Simulation summary

PBEsol gives intermetallic FePt3Ni8 (space group P2/m, No. 10) (-3% biaxial strain in the (100) plane) a distance from platinum to the furthest atom in its first coordination sphere of 2.609 Å and an ε⊥ (normal to the (100) plane) of 3.250 %.